First-principles data

r2SCAN run on tetragonal B8Cd12Ge17O58 (P-4) finished: formation energy per atom = -1.9 eV atom⁻¹
revTPSS run on orthorhombic samarium chromite (Pnma) finished: formation energy per atom = -2.9 eV atom⁻¹